Calculated properties

At the r2SCAN meta-GGA level, non-defect Hf-O bond near the interface of a-InGa3Zn2O8 covered by a-HfO2 (1.6 Å into the amorphous HfO2 from interface 2, total charge 0, reaction: Hf-O + HF → Hf-F + H-O) (remark: one path at one site in one model; the start was held apart, and is no minimum; not checked against measurements) shows an initial-state energy relative to the isolated neutral site and gas-phase HF of 0.60 eV. At the HSE06 hybrid DFT level, a regular Si-N bond near the interface of nitrided SiO2 on Si(001) (1.5 Å into the amorphous SiO2 from interface 1, total charge 0, reaction: Si-N + HF → Si-F + H-N) (remark: one path at one site in one model; may include a change elsewhere in the stack; not checked against measurements) shows an initial-state energy relative to the isolated neutral site and gas-phase HF of 0.41 eV and an EFS relative to neutral site + HF(g) of -0.25 eV.